Simulation summary

Within DFT (PBEsol), AlCu (R-3m) is found to have a density of states N(E) averaged over approximately E_F ± 0.2 eV of 0.309 states/eV per atom and a mean magnitude of the group velocity on the Fermi surface of 9.596 10⁵ m/s. Within DFT-LDA, a (001) slab of MgAl (Fd-3m) (4.2-Å-thick slab) (remark: doubtful) is found to have a density of states N(E) averaged over approximately E_F ± 0.2 eV of 0.695 states/eV per atom. Within rev-vdW-DF2, a (110) slab of Hf2TiC3 (I4/mmm) (9.1-Å-thick slab) is found to have a density of states N(E) averaged over approximately E_F ± 0.2 eV of 0.167 states/eV per atom. Within r2SCAN meta-GGA, a two-dimensional (2D) nanosheet of 4Ha-NbSe2 (2-layer stack) is found to have a density of states N(E) averaged over approximately E_F ± 0.2 eV of 0.841 states/eV per atom. The (100) surface of PtNiSi2 (Pmn21) (10.6 Å film) was studied in r2SCAN meta-GGA, where its density of states N(E) averaged over approximately E_F ± 0.2 eV equals 0.339 states/eV per atom. Within r2SCAN meta-GGA, a (110) slab of TiMg (Pm-3m) (11.8-Å-thick slab) is found to have a density of states N(E) averaged over approximately E_F ± 0.2 eV of 1.377 states/eV per atom. A (001) slab of CaBi2 (Cmcm) (9.0-Å-thick slab) was studied in DFT (PBEsol), where its density of states N(E) averaged over approximately E_F ± 0.2 eV equals 0.448 states/eV per atom. Within DFT (PBEsol), a (110) slab of IrTe2 (C2/m) (9.3-Å-thick slab) is found to have a density of states N(E) averaged over approximately E_F ± 0.2 eV of 0.546 states/eV per atom.